| crystal | symmetry | system | method | remark | result |
|---|---|---|---|---|---|
| polar orthorhombic (Pca21) HfO2 with Ba on 6.25% of the cation sites and compensating vacancies on 3.12% of the O sites | - | epitaxially strained to the (001) plane of the polar phase at -2% biaxial strain, in its own lowest-energy orientation, single Hf30Ba2O62 SQS | r2SCAN meta-GGA | not checked against measurements | pseudocubic lattice parameter, shortest axis 4.929 Å; length of the middle pseudocubic axis 5.189 Å; length of the longest pseudocubic cell edge 5.313 Å |
| substitutional carbon (C_O) with additional hydrogen near the a-Al2O3/a-InGa3Zn2O8 heterointerface | - | 1.0 angstroms inside the InGa3Zn2O8 (amorphous) from interface 1 | r2SCAN meta-GGA | one site in one model; includes a wider rearrangement of the stack; an unsure charge correction; the passivant doesn't stay bonded at the defect; its depth differs with its charge; not checked against measurements | passivation energy with respect to molecular H2 for EF at midgap of amorphous InGa3Zn2O8 (exothermic < 0) -1.55 eV |
| perovskite-type BaTiO3 in which indium replaces 1 of the titanium atoms and fluorine replaces 1 of the oxygen atoms in 8 formula units | - | zero-stress geometry in P1, lowest-energy atomic arrangement found, axes chosen so that apc ≤ bpc ≤ cpc | DFT (PBEsol) | not checked against measurements | lattice constant a 4.006 Å; b lattice parameter 4.030 Å; c-axis length 4.042 Å; V per formula unit 65.26 Å³; ⟨B–X–B⟩ angle (B = octahedral cation, X = bridging anion) 172.6 °; maximum lattice angle deviation from 90° 0.1 ° |
| Ta2O5 (amorphous) | - | reaction Ta-O + CH3OH → Ta-OCH3 + H-O of one molecule with one Ta-O bond, a single typical 2.03 Å bond between the attacked Ta (bound to 6 O) and the leaving O (bound to 3 Ta, angles to the bond 130° and 135°) | transition-state theory on r²SCAN+rVV10 | not checked against measurements; a learned potential made the glass; other bonds change too; the search is unsure in glasses with a metal; the attacked bond doesn't fully break; no tunnelling or back reaction | base-10 logarithm of the per-bond reaction rate in s⁻¹ under equilibrium with the gas phase (p = 1 bar, T = 400 °C) -12.5; base-10 logarithm of the per-bond reaction rate in s⁻¹ under equilibrium with the gas phase (p = 1 bar, T = 900 °C) -5.9 |
| RuO2 | P42/mnm | He migration by the interstitial mechanism, at the highest saddle for diffusion along [001], He next to 4 O and 4 Ru | r2SCAN meta-GGA | run without spin, though r2SCAN would give the crystal moments; rough, from a coarse k-mesh | relaxation volume 2.6 Å³ |
| α-cristobalite SiO2(101) surface with 4.9 single silanol groups/nm² | - | reaction O-WF5* + Me2NNH2 → O-WF4(NHNMe2)* + HF (co-reactant's ligand exchange; following O-H* + WF6 → O-WF5* + HF; the grafted W is bonded to one O of the surface), cell area 1.63 nm² | HSE06-D3(BJ)//r²SCAN+rVV10 | - | slab ε_LUMO referenced to the vacuum level (after the step, any evolved gas removed) -3.76 eV |
| In-Ga-Zn oxide (amorphous, 3:1:2 metal atomic ratio) | - | O atom (bonded to 3 In and 1 Zn; 3.62 Å from the defect) at interstitial H (charge -1; as a hydroxyl; nearest metals Ga at 2.3 Å, In at 2.6 Å, In at 2.8 Å, In at 2.8 Å and Ga at 3.0 Å) | r2SCAN meta-GGA | not checked against measurements; a learned potential made the glass; it may ionize in a larger cell; metals trap two of the electrons, and in HSE06 such forms are almost never as stable as charge +1; without the cell's charged background, about 0.2 eV higher per unit of positive charge; with the core hole its sign may differ | O 1s XPS binding energy shift (initial-state approximation) referenced to the mean of all O sites in the defect-free film -0.23 eV; initial-state contribution to the O 1s binding energy shift, referenced to the same atom with no defect present 0.15 eV |
| rock-salt PbSe | Fm-3m | Ge on the Pb site (Ge_Pb), growth conditions chosen to minimise the dopant's formation energy, chemical potentials of 0 eV (Ge) and -0.84 eV (Pb) referenced to the elements | r²SCAN+rVV10 with HSE06 band edges | not checked against measurements | defect formation energy at the valence band maximum (q = 0) 0.40 eV; formation energy with the Fermi level at midgap 0.40 eV |
| an extra Mo atom in amorphous TiSi2O6 | - | charge +2, Fermi level at mid-gap, mean over cells' lowest sites | DD-PBE0 on r²SCAN geometries | not checked against measurements; a learned potential made the glass | incorporation energy relative to an isolated Mo atom -4.82 eV |
| hexagonal La2O3 | P-3m1 | Y on La's site, charge -1, spin 1/2, about Cs symmetry, nucleus: La with 7 O at 2.37 to 2.86 Å, with the most spin | HSE06 hybrid DFT | the defect's images may have set the spin's place | spin density integrated over the atom's Voronoi cell 0.088 electrons; local p-channel spin population (PAW-sphere projection) 0.003 electrons; atomic d spin population ρd (PAW sphere) 0.038 electrons; Nf↑ − Nf↓ in the atom's PAW sphere 0.010 electrons |
| Nb3Al | Pm-3n | freestanding 0.98 nm (100) film, slab of 7 atomic layers with two Al/Nb-terminated surfaces, conduction at 300 K along the in-plane <100> axis of higher conductivity | r2SCAN meta-GGA | not checked against measurements; magnetic here, unlike the bulk, perhaps spuriously; functionals differ widely on its moments | ballistic conductance per unit width at E − EF = -0.2 eV 6.08 G₀/nm; ballistic conductance per unit width at E − EF = -0.1 eV 5.07 G₀/nm; ballistic conductance per unit width at E − EF = +0.1 eV 5.15 G₀/nm; ballistic conductance per unit width at E − EF = +0.2 eV 4.83 G₀/nm |
| baddeleyite-type HfO2 | - | S–In defect pair (S_O–In_Hf), charge 0, spin 1/2, on the O site with 3 Hf at a mean 2.08 Å, about C1 symmetry, nucleus: Hf with 6 O at 2.04 to 2.22 Å and 1 S at 2.84 Å, 2.84 Å from the atom with the most spin | HSE06 hybrid DFT | this charge is never the stable one; the isotropic part lacks core polarization | principal component of A(¹⁷⁷Hf) with the smallest absolute value 5.76 MHz; hafnium-177 hyperfine interaction tensor eigenvalue with the middle absolute value 6.02 MHz; largest-magnitude principal value of the ¹⁷⁷Hf hyperfine tensor 16.9 MHz |
| the reaction Mo(N(CH3)2)4(g) → Mo(s) + 8/3 CH3NCH2(g) + 2/3 N2(g) + 8/3 CH4(g) | - | - | ωB97M-V with measured sublimation enthalpies | this method missed its lab check | heat of reaction at 298 K (ΔH) -1.28 eV |
| slab model of the tetragonal Hf0.5Zr0.5O2 (101) surface (P42/nmc, free-standing, 5 cation layers) | - | indexed using lattice parameters 3.6, 3.6 and 5.2 Å, alternating planes of hafnium and zirconium, uptake of 3 HCl per 45 Å² cell on each face | one-shot HSE06 on r²SCAN+rVV10 orbitals and geometries | not checked against measurements; the bare film is only metastable; it may have no barrier to the lower form; sensitive to the arrangement of H; only metastable | ionisation energy change ΔIE from the bare film (bulk band-edge reference, two-face average) 0.86 eV |
| gas-phase dissociative ionization e⁻ + Mg(OH)(OtBu) → Mg(OtBu) + OH⁺ + 2 e⁻ | - | - | CCSD(T)//ωB97X-D3(BJ) | not checked against measurements | 0 K thermochemical limit for the reaction 17.63 eV |
| CH3 on the (111) surface of iridium precovered with 7.8 chlorine atoms per nm² | - | supercell area of 1.03 nm² | RPBE//rev-vdW-DF2 | the same calculation in rev-vdW-DF2 missed its lab check on clean surfaces; the layer rearranges into a higher form than its reference, and a lower one may exist; the search may have missed a lower arrangement of the layer | binding energy to the surface (negative if bound) -0.91 eV; shift in adsorption energy vs. the clean surface (positive if weaker) 0.78 eV |